Relaxed structures from a DFT study of interstitial Li at the As core of the 90° Shockley partial in GaAs (F-43m)

They can include metastable forms and reference structures, such as a clean host or a free molecule. Learned potentials proposed many of the starting structures, and made any amorphous part.

The defect in the dipole's cell (As288Ga288Li, charge -3), relaxed in r2SCAN:
577
Lattice="19.6274 -19.6999 0.0151 21.968 19.6999 -0.0305 0 0 16.0337" pbc="T T T"
As 20.442 -16.833 0.025
Ga 22.726 -16.006 0.019
As 15.704 -13.524 0.009
As 22.627 -13.549 0.011
Ga 18.016 -12.715 0.011
As 17.973 -10.253 0.008
As 11.007 -10.226 0.01
Ga 20.287 -9.448 0.005
As 20.306 -6.993 0.007
Ga 22.621 -6.187 0.003
Ga 29.47 -6.236 -0.003
Ga 8.597 -6.121 0.012
Ga 15.703 -6.134 0
As 29.463 -3.805 -0.002
As 8.502 -3.664 0.017
As 22.709 -3.739 0.007
As 36.202 -3.725 -0.002
Ga 3.819 -2.876 0.019
Ga 18.175 -2.869 0.004
Ga 25.017 -2.937 0.001
Ga 31.708 -2.916 -0.002
As 25.563 -0.58 0.015
As 18.509 -0.423 0.003
As 31.636 -0.434 -0.002
As 38.221 -0.419 -0.004
Ga 20.832 0.406 -0.003
Ga 29.309 0.358 -0.003
Ga 35.891 0.421 -0.006
Li 26.126 1.782 0.001
As 28.486 2.783 -0.005
As 21.156 2.858 -0.003
As 35.483 2.876 -0.01
Ga 23.497 3.689 -0.004
Ga 30.867 3.654 -0.008
Ga 37.791 3.71 -0.012
Ga 16.643 3.765 -0.004
As 23.601 6.145 -0.009
As 30.695 6.126 -0.013
As 16.711 6.2 -0.011
Ga 25.937 6.949 -0.01
Ga 19.006 7.002 -0.01
Ga 33.016 6.992 -0.016
As 19.023 9.446 -0.013
As 25.961 9.415 -0.013
Ga 14.431 10.226 -0.018
Ga 21.325 10.262 -0.013
Ga 28.286 10.251 -0.015
As 14.402 12.658 -0.017
As 21.285 12.712 -0.014
As 28.25 12.716 -0.018
Ga 16.673 13.526 -0.017
Ga 23.588 13.533 -0.015
As 23.487 15.986 -0.014
Ga 18.842 16.818 -0.017
As 3.493 -0.423 0.097
Ga 1.164 0.411 0.056
Ga 7.913 0.394 0.059
Ga 13.873 0.626 0.273
Ga 11.637 0.615 1.307
Ga 12.176 -6.052 1.943
As 12.233 -3.569 1.853
Ga 24.282 0.306 1.914
As 10.973 2.937 1.897
Ga 8.711 7.018 1.944
As 16.985 -16.823 2.035
Ga 19.283 -16.001 2.031
As 19.173 -13.544 2.02
As 26.054 -13.508 1.989
Ga 14.536 -12.698 2.022
Ga 21.475 -12.729 2.015
As 21.434 -10.274 2.01
As 28.311 -10.252 1.984
As 14.494 -10.227 2.009
Ga 23.734 -9.452 2.009
Ga 30.618 -9.474 1.992
Ga 9.832 -9.394 2.021
Ga 16.819 -9.418 2.016
As 16.839 -6.955 2.021
As 23.75 -7.005 2.009
As 30.598 -7.048 2
As 9.83 -6.9 2.012
Ga 19.171 -6.155 2.015
Ga 26.057 -6.208 2.007
Ga 32.887 -6.231 1.991
As 26.112 -3.766 2.012
As 32.832 -3.799 1.975
As 5.031 -3.681 2.03
As 19.281 -3.697 2.023
Ga 21.615 -2.877 2.013
Ga 35.069 -2.896 2.011
Ga 14.671 -2.81 1.981
As 21.911 -0.43 2.01
As 34.888 -0.43 2.043
Ga 17.48 0.415 2.031
Ga 32.599 0.415 2.013
Ga 39.302 0.421 2.008
As 24.677 2.813 1.98
As 31.996 2.835 2.042
As 4.248 2.865 2.009
As 17.722 2.873 1.998
Ga 27.127 3.629 2.009
Ga 20.03 3.699 1.998
Ga 34.317 3.699 2.024
Ga 6.499 3.752 1.964
Ga 13.216 3.828 1.965
As 27.131 6.105 1.967
As 13.275 6.245 1.991
As 20.133 6.156 1.994
As 34.19 6.166 1.997
Ga 29.479 6.941 1.984
Ga 15.577 7.005 1.994
Ga 22.447 6.975 1.993
As 15.578 9.439 1.991
As 22.48 9.433 1.992
As 29.476 9.428 1.983
Ga 17.869 10.261 1.989
Ga 24.797 10.254 1.99
As 17.826 12.704 1.985
As 24.767 12.716 1.992
Ga 20.114 13.53 1.986
Ga 27.083 13.557 1.994
As 20.008 15.978 1.983
Ga 22.287 16.809 1.984
As 21.993 19.267 1.996
Ga 28.422 -3.025 2.053
Ga 7.347 -2.798 2.067
As 15.196 -0.399 2.058
Ga 4.672 0.418 2.085
As 7.052 -0.342 2.212
As 28.986 -0.639 2.315
As 11.752 -0.362 3.633
As 31.19 -0.644 3.668
Ga 11.185 -2.752 3.913
Ga 9.865 3.805 3.928
As 9.855 6.235 3.939
As 20.443 -16.837 4.034
Ga 22.731 -16.008 4.03
As 22.622 -13.556 4.019
As 15.695 -13.548 4.028
Ga 18.007 -12.726 4.027
Ga 24.911 -12.731 4.01
As 10.987 -10.267 4.023
As 17.973 -10.265 4.017
As 24.865 -10.286 4.01
Ga 27.16 -9.482 3.998
Ga 13.307 -9.395 4.008
Ga 20.288 -9.449 4.016
As 27.151 -7.054 4.011
As 20.316 -6.992 4.013
As 13.317 -6.904 3.984
Ga 29.458 -6.319 4.028
Ga 22.629 -6.165 4.012
Ga 15.67 -6.115 4.024
Ga 8.674 -6.011 4.024
As 29.453 -3.915 4.048
As 22.737 -3.711 4.012
As 36.22 -3.74 4.004
As 15.757 -3.647 4.034
As 8.7 -3.502 4.032
Ga 31.695 -3.04 3.978
Ga 3.784 -2.887 4.022
Ga 18.135 -2.855 4.022
Ga 25.057 -2.892 4.019
As 3.454 -0.43 4.029
As 25.325 -0.439 3.984
As 38.247 -0.432 4.018
Ga 1.129 0.404 4.025
Ga 14.048 0.399 4.046
Ga 20.82 0.408 4.033
As 28.195 2.8 4.025
As 35.47 2.815 4.025
As 14.291 2.873 3.953
As 21.165 2.858 3.993
As 7.583 2.995 3.993
Ga 30.634 3.584 4.014
Ga 16.587 3.693 3.996
Ga 23.509 3.678 4.004
Ga 37.765 3.687 4.022
As 16.685 6.149 3.996
As 23.616 6.141 3.982
As 30.619 6.08 3.986
Ga 32.963 6.934 4.003
Ga 12.145 7.03 3.992
Ga 18.986 6.974 3.997
Ga 25.956 6.953 3.98
As 19.008 9.426 3.994
As 25.983 9.43 3.982
As 12.133 9.453 3.992
Ga 14.432 10.248 3.991
Ga 21.311 10.248 3.994
Ga 28.313 10.284 3.988
As 14.4 12.678 3.986
As 21.269 12.701 3.993
As 28.31 12.771 3.989
Ga 16.678 13.524 3.989
Ga 23.571 13.523 3.992
As 23.458 15.976 3.993
Ga 18.854 16.811 3.991
As 18.479 -0.409 4.081
Ga 35.904 0.346 4.122
Ga 27.642 0.378 4.072
Ga 8.084 0.608 4.297
Ga 10.317 0.603 5.333
As 10.954 2.925 5.907
Ga 19.276 -16.012 6.042
As 19.17 -13.552 6.031
As 26.051 -13.512 6.026
Ga 14.463 -12.773 6.021
Ga 21.473 -12.732 6.026
As 14.462 -10.282 6.006
As 21.433 -10.274 6.021
As 28.313 -10.267 5.998
Ga 16.793 -9.456 6.017
Ga 30.616 -9.481 6.018
Ga 9.822 -9.405 6.024
Ga 23.733 -9.445 6.011
As 30.607 -7.064 6.027
As 16.832 -6.988 6.011
As 23.75 -6.995 6.016
As 9.825 -6.911 6.026
Ga 19.164 -6.171 6.014
Ga 26.056 -6.183 6.013
Ga 32.88 -6.209 5.997
Ga 12.168 -6.059 6.007
As 32.856 -3.792 5.988
As 5.003 -3.711 6.015
As 19.284 -3.713 6.011
As 26.134 -3.736 6.024
As 12.219 -3.569 6.005
Ga 21.618 -2.884 6.013
Ga 28.437 -2.928 6.033
Ga 7.305 -2.819 6.014
Ga 35.1 -2.845 5.996
As 34.59 -0.477 5.962
As 21.93 -0.433 6.016
Ga 31.055 0.232 6.028
Ga 24.245 0.409 5.996
Ga 39.305 0.391 6.045
As 31.711 2.692 6.011
As 4.242 2.866 6.021
As 17.702 2.868 6.007
As 24.635 2.853 6.006
Ga 34.151 3.505 6.015
Ga 6.502 3.749 6.022
Ga 13.244 3.724 5.968
Ga 20.027 3.685 5.999
Ga 27.004 3.677 6.003
As 34.105 6.033 6.001
As 20.132 6.146 5.999
As 27.094 6.141 5.997
As 13.267 6.172 5.981
Ga 29.449 6.937 5.993
Ga 8.714 7 5.96
Ga 15.56 6.988 5.997
Ga 22.451 6.959 5.993
As 15.569 9.431 5.996
As 22.476 9.418 5.993
As 29.466 9.425 5.993
Ga 24.793 10.238 5.989
Ga 17.864 10.255 5.998
As 17.819 12.699 5.998
As 24.755 12.698 5.99
Ga 20.109 13.527 6
Ga 27.068 13.535 5.987
As 20.005 15.975 6.003
Ga 22.286 16.81 6.004
As 22.027 19.272 6.025
As 16.981 -16.846 6.051
Ga 14.625 -2.782 6.06
As 28.663 -0.477 6.074
As 6.761 -0.409 6.096
Ga 4.482 0.402 6.064
Ga 17.301 0.423 6.079
As 14.912 -0.33 6.201
As 10.205 -0.389 7.639
Ga 10.81 -2.778 7.913
Ga 9.88 3.772 7.925
As 20.45 -16.84 8.042
Ga 22.73 -16.007 8.036
As 15.663 -13.572 8.026
As 22.631 -13.55 8.027
Ga 17.981 -12.739 8.028
Ga 24.908 -12.688 8.017
As 10.977 -10.285 8.026
As 17.956 -10.273 8.025
As 24.875 -10.248 8.015
Ga 20.274 -9.454 8.022
Ga 13.305 -9.438 8.01
Ga 27.177 -9.446 7.998
As 13.344 -6.958 7.987
As 20.301 -6.995 8.024
As 27.184 -7.008 8.008
Ga 15.688 -6.151 8.017
Ga 22.616 -6.171 8.02
Ga 29.485 -6.211 8.014
Ga 8.594 -6.122 8.029
As 29.537 -3.781 8.015
As 8.502 -3.665 8.034
As 15.812 -3.692 8.013
As 22.717 -3.716 8.024
As 36.189 -3.746 8.014
Ga 3.814 -2.882 8.036
Ga 18.169 -2.875 8.021
Ga 25.032 -2.887 8.018
Ga 31.804 -2.906 8.015
As 32.252 -0.539 8.014
As 18.511 -0.429 8.021
As 25.268 -0.434 8.027
As 38.14 -0.443 8.013
Ga 35.717 0.241 8.01
Ga 20.832 0.413 8.014
Ga 27.576 0.395 8.018
As 35.403 2.743 8.007
As 28.115 2.821 8.012
As 7.639 2.873 8.001
As 21.146 2.862 8.013
As 14.373 3.005 8.006
Ga 30.546 3.577 8.009
Ga 23.485 3.686 8.012
Ga 37.703 3.656 8.005
Ga 16.655 3.765 8.013
As 23.596 6.144 8.008
As 30.59 6.076 8.004
As 9.85 6.204 7.958
As 16.716 6.202 8.006
Ga 32.937 6.908 8.001
Ga 12.147 6.988 7.984
Ga 19.015 6.999 8.007
Ga 25.928 6.962 8.007
As 12.14 9.414 7.991
As 19.024 9.445 8.004
As 25.954 9.423 8.003
Ga 14.426 10.25 7.999
Ga 28.282 10.244 8.001
Ga 21.328 10.252 8.004
As 14.384 12.683 7.999
As 21.282 12.704 8.003
As 28.249 12.712 7.998
Ga 16.663 13.525 8
Ga 23.585 13.523 8.002
As 23.482 15.977 8.003
Ga 18.821 16.811 8
As 3.489 -0.428 8.114
Ga 1.158 0.401 8.072
Ga 7.916 0.392 8.077
Ga 13.882 0.626 8.289
Ga 11.643 0.615 9.322
As 12.233 -3.573 9.867
As 10.978 2.936 9.913
As 16.977 -16.844 10.024
Ga 19.273 -16.008 10.033
As 19.168 -13.551 10.027
As 26.056 -13.511 10.004
Ga 14.464 -12.772 10.029
Ga 21.471 -12.73 10.025
As 14.462 -10.28 10.021
As 21.433 -10.274 10.022
As 28.312 -10.258 9.997
Ga 30.621 -9.489 10.001
Ga 9.823 -9.403 10.03
Ga 16.791 -9.448 10.03
Ga 23.734 -9.445 10.021
As 30.61 -7.07 9.999
As 16.825 -6.977 10.036
As 23.752 -6.996 10.02
As 9.827 -6.907 10.025
Ga 19.159 -6.165 10.03
Ga 26.058 -6.186 10.009
Ga 32.881 -6.21 10.033
Ga 12.173 -6.057 9.956
As 32.858 -3.792 10.042
As 5.03 -3.684 10.046
As 19.274 -3.704 10.04
As 26.137 -3.738 10.008
Ga 21.609 -2.876 10.031
Ga 28.438 -2.927 9.997
Ga 14.671 -2.811 9.996
Ga 35.102 -2.845 10.034
As 28.671 -0.477 9.956
As 21.884 -0.422 10.05
Ga 31.06 0.232 10.001
Ga 24.216 0.409 10.049
Ga 39.274 0.392 9.995
As 31.712 2.693 10.008
As 4.252 2.863 10.023
As 17.729 2.872 10.021
As 24.628 2.851 10.022
Ga 34.153 3.504 10
Ga 6.501 3.75 9.979
Ga 20.039 3.696 10.03
Ga 27 3.675 10.019
Ga 13.222 3.826 9.982
As 34.106 6.033 10.001
As 27.093 6.139 10.016
As 13.279 6.243 10.01
As 20.139 6.153 10.018
Ga 29.449 6.936 10.014
Ga 8.712 7.014 9.958
Ga 15.578 7.012 10.009
Ga 22.457 6.966 10.022
As 15.575 9.448 10.006
As 22.481 9.426 10.015
As 29.466 9.425 10.008
Ga 24.799 10.247 10.017
Ga 17.869 10.262 10.009
As 17.819 12.703 10.005
As 24.766 12.711 10.013
Ga 20.108 13.527 10.004
Ga 27.082 13.553 10.011
As 19.999 15.972 9.998
Ga 22.278 16.804 10
As 21.978 19.261 10.007
Ga 7.346 -2.799 10.082
As 34.601 -0.476 10.066
As 15.202 -0.4 10.077
Ga 4.673 0.415 10.098
Ga 17.49 0.413 10.053
As 7.052 -0.344 10.227
As 11.752 -0.362 11.647
Ga 11.185 -2.752 11.927
Ga 35.905 0.346 11.914
Ga 9.865 3.804 11.943
As 20.443 -16.837 12.037
Ga 22.731 -16.008 12.04
As 22.622 -13.556 12.029
As 15.695 -13.548 12.027
Ga 18.007 -12.726 12.03
Ga 24.911 -12.731 12.021
As 10.987 -10.267 12.029
As 17.973 -10.265 12.028
As 24.865 -10.286 12.02
Ga 27.16 -9.482 12.005
Ga 13.307 -9.395 12.015
Ga 20.288 -9.449 12.026
As 27.151 -7.054 12.01
As 20.316 -6.992 12.027
As 13.317 -6.904 11.996
Ga 29.458 -6.319 11.995
Ga 22.629 -6.165 12.023
Ga 15.67 -6.115 12.037
Ga 8.674 -6.011 12.037
As 29.454 -3.915 11.981
As 22.738 -3.711 12.024
As 36.22 -3.74 12.027
As 15.758 -3.647 12.049
As 8.7 -3.502 12.046
Ga 3.784 -2.887 12.036
Ga 18.135 -2.855 12.041
Ga 25.057 -2.892 12.011
As 3.454 -0.431 12.041
As 25.326 -0.439 12.048
As 38.247 -0.433 12.032
Ga 1.128 0.404 12.026
Ga 27.644 0.378 11.952
As 28.195 2.8 11.997
As 35.469 2.815 11.993
As 14.291 2.873 11.972
As 21.165 2.859 12.044
As 7.584 2.995 12.009
Ga 30.634 3.584 12.003
Ga 16.587 3.693 12.014
Ga 23.509 3.679 12.027
Ga 37.764 3.687 11.991
As 16.685 6.149 12.01
As 23.617 6.142 12.035
As 30.619 6.08 12.023
As 9.856 6.234 11.954
Ga 32.963 6.934 11.997
Ga 12.145 7.03 12.01
Ga 18.986 6.973 12.017
Ga 25.956 6.954 12.033
As 19.008 9.426 12.013
As 25.983 9.431 12.024
As 12.133 9.453 12.009
Ga 14.432 10.248 12.014
Ga 21.311 10.248 12.014
Ga 28.313 10.285 12.012
As 14.4 12.678 12.017
As 21.269 12.701 12.01
As 28.31 12.771 12.009
Ga 16.678 13.524 12.015
Ga 23.571 13.523 12.01
As 23.458 15.976 12.008
Ga 18.854 16.811 12.012
Ga 31.695 -3.04 12.051
As 18.48 -0.409 12.112
Ga 14.048 0.399 12.062
Ga 20.821 0.409 12.081
Ga 8.084 0.607 12.313
As 31.191 -0.645 12.36
Ga 10.316 0.602 13.349
As 28.985 -0.639 13.713
As 10.951 2.925 13.924
As 16.988 -16.825 14.04
Ga 19.286 -16.004 14.044
As 19.175 -13.545 14.039
As 26.049 -13.51 14.041
Ga 14.535 -12.7 14.028
Ga 21.477 -12.73 14.037
As 21.433 -10.274 14.033
As 28.311 -10.261 14.01
As 14.495 -10.23 14.017
Ga 23.734 -9.451 14.023
Ga 30.613 -9.466 14.027
Ga 9.831 -9.396 14.033
Ga 16.821 -9.426 14.03
As 16.847 -6.966 14.026
As 23.748 -7.003 14.026
As 30.596 -7.042 14.026
As 9.828 -6.904 14.039
Ga 19.177 -6.161 14.03
Ga 26.056 -6.204 14.015
Ga 32.886 -6.23 14.039
Ga 12.172 -6.053 14.019
As 26.111 -3.762 14.02
As 5.004 -3.708 14.03
As 19.291 -3.706 14.028
As 12.219 -3.566 14.02
Ga 28.423 -3.025 13.976
Ga 21.625 -2.883 14.031
Ga 35.068 -2.897 14.018
Ga 7.307 -2.818 14.03
As 34.881 -0.431 13.985
Ga 32.596 0.415 14.015
Ga 39.333 0.42 14.031
As 24.685 2.815 14.049
As 31.995 2.835 13.976
As 4.237 2.869 14.035
As 17.695 2.869 14.029
Ga 27.13 3.631 14.015
Ga 13.239 3.725 13.985
Ga 20.017 3.689 14.031
Ga 34.315 3.699 13.99
Ga 6.5 3.75 14.036
As 20.126 6.148 14.022
As 27.133 6.108 14.046
As 13.263 6.174 14
As 34.189 6.166 14.005
Ga 29.48 6.943 14.024
Ga 8.714 7.004 13.974
Ga 15.559 6.981 14.012
Ga 22.442 6.968 14.023
As 15.572 9.421 14.012
As 22.474 9.426 14.017
As 29.476 9.43 14.018
Ga 24.792 10.245 14.016
Ga 17.864 10.253 14.018
As 17.826 12.699 14.018
As 24.756 12.704 14.012
Ga 20.115 13.53 14.017
Ga 27.069 13.539 14.005
As 20.014 15.981 14.019
Ga 22.295 16.815 14.02
As 22.042 19.279 14.036
As 32.83 -3.799 14.055
Ga 14.625 -2.78 14.075
As 6.76 -0.407 14.111
As 21.958 -0.44 14.056
Ga 24.314 0.305 14.131
Ga 4.481 0.405 14.076
Ga 17.292 0.425 14.1
As 14.906 -0.328 14.219
As 10.202 -0.389 15.655
Ga 10.81 -2.777 15.93
Ga 9.877 3.775 15.942
Ga 24.906 -12.691 16.034
As 24.87 -10.253 16.032
Ga 27.172 -9.454 16.015
Ga 13.337 -9.4 16.027
As 27.17 -7.019 16.025
As 13.357 -6.931 16.004
As 15.819 -3.68 16.03
As 7.635 2.876 16.017
As 14.364 3.005 16.022
As 9.847 6.208 15.975
Ga 12.142 6.998 16.001
As 12.132 9.428 16.007
